Simulation summary

formula; space group; system; method; remark; result
RhPt (1 1 0) surface; I4_1/amd; 9.5 Å thin film; HSE; doubtful: it includes the strain energy of another functional's geometry; E_surf 2.29 J m-2
La2Y2O; P4/mmm; -; r2SCAN+rVV10; -; density of states within about 0.4 eV of the Fermi energy 0.924 states/eV per atom
Fe3Co6Ni2Pd4; Cm; -; r²SCAN; doubtful: it includes the strain energy of another functional's geometry; formation energy from the elements 0.07 eV/atom
RuFeIr3; -; (001) thin film, with a thickness of about 10 Å, orientation given in the ordered crystal's own axes; BEEF-vdW; -; electron work function 5.41 eV
Nb6WPt (1 0 0) surface; I4/mmm; 9.2 Å thin film; r²SCAN; -; "average nearest-neighbour interatomic distance 2.729 Å; vertical distance between the film's topmost and bottommost nuclei 6.913 Å; minimum distance between any two atoms 2.643 Å"
Ga8Se3S5; P1; Cl substituting for Se (site 1 of 3), 1 in 6; RS-DDH; doubtful; "calculated energy separation between the highest filled and lowest empty states 0.000 eV; net spin magnetization integrated over the cell 0.500 μ_B; largest local magnetic moment (spin contribution) 0.064 μ_B"
Sn2HgS3 (1 0 0) surface; I4/mmm; 8.1 Å thin film; r2SCAN+SOC; doubtful: it includes the strain energy of another functional's geometry; E_surf 0.02 J m-2
Mo4Co3; Cmmm; neutral C interstitial (C_i), 28-atom host supercell, Co-rich regime; r2SCAN+rVV10; -; E_f 0.96 eV
AgSb3; R-3m; -; rMS-RPBEl; -; "density of states within about 0.2 eV of the Fermi energy 0.498 states/eV per atom; average Fermi velocity 10.19 10⁵ m/s"
Ca2LaAgF8; I4/mmm; -; HSE; -; "calculated max. energy gap near EF 5.553 eV; calculated energy separation between the highest filled and lowest empty states 5.553 eV"
PdAu7Ag4; P-1; neutral Au-site vacancy (V_Au) (site 2 of 4), 24-atom supercell, elemental reference states; HSE; doubtful: it includes the strain energy of another functional's geometry; E_f 0.88 eV
VMo4Ir5 (1 1 0) surface; P4/mmm; 7.7 Å thin film; HISS; doubtful: it includes the strain energy of another functional's geometry; E_surf 3.72 J m-2
TaCo2Al; Fm-3m; Ni substituting for Al, 1 in 8; r²SCAN; doubtful; substitutional energy 2.07 eV
Rh8FeCo; Cmmm; -; GGA-PBEsol; -; mean atomic volume 13.0 A^3/atom
Cu3AsSe4; I-42m; V substituting for Cu (site 2 of 2), 6.67% V; HISS; doubtful: the run may have ended in a false, metastable or unconverged electronic or spin state; density of states within about 0.4 eV of the Fermi energy 0.185 states/eV per atom
Si3C2Ge; P1; In substituting for Si (site 1 of 6), 1 in 12; PET-OMat-S (machine-learned potential); -; substitutional energy 2.08 eV